Simulation summary

Calculations on the aqueous cleavage of the Ge-Ge bond of GeH(OH)2-GeH3 (a cluster model of germanium) by F⁻ (3 further explicit waters, etchant at 1 mol/L, associative path) with PBE0-D3(BJ)/SMD//B3LYP-D4 (remark: this method missed its lab check) yield a ΔG(TS4) vs. separated reactants (H transfer, 25 °C) of 116.6 kJ mol⁻¹ and a free energy of the product complex with respect to the isolated reactants at 25 °C of 39.1 kJ mol⁻¹.

Calculations on aqueous hydrolysis of the Si–O bond in the Sn silicate model cluster Si(OH)$_3$-OSn(OH)$_3$ with the assistance of H$_3$PO$_4$ (1 M etchant, 3 more waters treated explicitly, associative channel) with r2SCAN-D4/SMD//B3LYP-D4 (remark: this method missed its lab check; includes the metal's uptake of water; the metal may hold too few waters; forms with a further bridge, which can be much lower, were left out) yield a TS4 Gibbs energy ΔG referenced to the separate reactants at 25 °C (Si–O bond rupture) of -1.7 kJ mol⁻¹ and a free energy of the product complex with respect to the isolated reactants at 25 °C of -66.6 kJ mol⁻¹.